Computed values

compound	case	method	remark	segregation energy from the film's middle (negative if favorable) [eV per Al]
slab model of the monoclinic HfO$_{2}$ (-111) surface (P21/c, free-standing, 6 cation layers)	H$_{2}$O coverage of 2 per face, 2 Al in place of Hf and 1 missing O per 44 Å² cell, dopants in the second cation plane from the surface	r2SCAN on r2SCAN+rVV10 geometries	the same calculation in r2SCAN+rVV10 missed its lab check	-0.344
slab model of the monoclinic ZrO$_{2}$ (111) surface (P21/c, free-standing, 6 cation layers)	bare, 1 Al_Zr and 1 H_i per 49 Å² cell, dopant sites in the top cation layer	r2SCAN on r2SCAN+rVV10 geometries	the same calculation in r2SCAN+rVV10 missed its lab check; includes a lasting rearrangement of the host	-0.932